Q: What does vdW-DF2 give for CoCp2 adsorbed on bare θ-TaN(0001), ending in Ta (molecular adsorbate, areal density 1.12 nm⁻²) (remark: partly dissociated, with a bond stretched by over 18%; the surface is metastable, as it has a lower form)?
A: The length of the shortest adsorbate-to-surface Co-Ta bond is 2.50 Å.